Simulation summary

compound; case; functional; remark; transition-state energy relative to the isolated neutral passivated site and gas-phase H2 [eV]
a Ge dangling bond (backed by three Ge) near the interface of HfO2 on Ge(001); 0.7 Å into the Ge from interface 2, the lower (001) face of Ge against HfO2, total charge 0, reaction: Ge-H + H′2 → Ge-H′ + HH′; RPBE; "one path at one site in one model; an end point may not be fully relaxed; more than one step, with one saddle converged; not checked against measurements"; 1.44